Q: What does DFT-PBEsol give for BaHfN2 [R3m] (+2.4% biaxial strain in the (0001) plane, other dimensions held)?
A: The lowest zone-center optical phonon frequency (negative if imaginary) is 74.37 cm-1 and the mean high-frequency relative permittivity is 6.949.

Q: What does DFT-PBE give for SnScY [No. 139]?
A: The theoretical density is 5.237 g cm⁻³, the average distance from each atom to its closest neighbor is 3.106 angstrom, the lattice parameter along the a axis is 4.448 angstrom, the unit-cell edge length c is 16.20 angstrom and the average of the 9 shortest interatomic distances from the Sn site is 3.149 angstrom.

Q: What does DFT-PBEsol give for δ-niobium(III) nitride (on the lattice of HfN)?
A: The N(E) within ~0.2 eV of E$_F$ is 0.547 states/eV per atom.

Q: What does DFT-PBEsol give for RuWGeSi$_3$ [No. 99]?
A: The DOS at E$_F$ is 0.445 states/eV per atom.

Task: estimate the DFT-PBEsol result for BiPtSb [No. 146].
Answer: N(E) within ~0.4 eV of E$_F$ 0.275 states/eV per atom

Q: What does MACE-MPA-0 (machine-learned potential) give for hexagonal In2MgSbP [P6_3mc, No. 186] (remark: without LO-TO splitting)?
A: The highest-frequency Γ mode without LO–TO splitting is 206 cm-1.

Q: What does PBE0 give for Cd$_2$AsCl [No. 160] (+2.4% biaxial strain in the (0001) plane)?
A: The computed band-gap energy is 0.36 eV.

Q: What does DFT-PBEsol give for InPt$_2$YP [No. 129] (at 5 GPa)?
A: The N(E) within ~0.2 eV of E$_F$ is 0.607 states/eV per atom.

Task: estimate the DFT-HSE06 result for LaYO$_3$ (lanthanum yttriate) [No. 156] (at 7.5 GPa).
Answer: computed band-gap energy 5.56 eV

Q: What does DFT-PBE give for CuCoTi$_2$ [No. 123] (remark: doubtful)?
A: The maximum spin magnetic moment on a single atom is 0.580 μB.

Task: estimate the DFT-PBEsol result for LuRbSbI [No. 160] (at 4 GPa).
Answer: computed band-gap energy 0.91 eV

Q: What does MACE-MPA-0 (machine-learned potential) give for Ag2Ni3Sn2 [Cm] (-4.5% biaxial strain in the (010) plane)?
A: The E(ε) − E(0) is 26.58 meV atom⁻¹ and the half-trace of the in-plane stress tensor (compression negative) is -6.045 GPa.

Q: What does DFT-PBEsol give for TaHf$_2$TiO$_8$ [No. 3]?
A: The average of the 6 shortest interatomic distances from the Ta site is 1.995 angstrom.

Task: estimate the PET-MAD-S 1.6 (machine-learned potential) result for GaSc$_6$N$_7$ [No. 71] (-0.5% biaxial strain in the (100) plane).
Answer: E(ε) − E(0) 0.822 meV atom⁻¹ and half-trace of the in-plane stress tensor (compression negative) -2.410 GPa

Q: What does r²SCAN+D3(BJ) give for InB$_5$N$_4$P$_2$ [No. 38]?
A: The average volume per atom is 12.6 Å³/atom.

Task: estimate the DFT-HSE06 result for GeSiO4 [Cmmm] (on the lattice of SnSiO4).
Answer: computed min. direct gap 2.959 eV